Simulation summary

According to r2SCAN, Mg6SnAl (P4/mmm) (+1.5% biaxial strain in the (100) plane) has a c-axis lattice parameter of 8.907 angstrom, a mass density of 2.789 g/cc, a mean distance to the closest neighbouring atom of 3.079 angstrom, a distance from magnesium to the closest atom in its first coordination shell of 3.064 angstrom, a longest center-to-vertex distance in the Mg coordination polyhedron of 3.207 angstrom and an ε_⊥ (normal to the (100) plane) of -1.136 %.
According to r2SCAN, AgMoSr2O6 (C2/m, monoclinic) (remark: doubtful) has a mean distance to the closest neighbouring atom of 2.055 angstrom and a cell parameter a of 9.741 angstrom.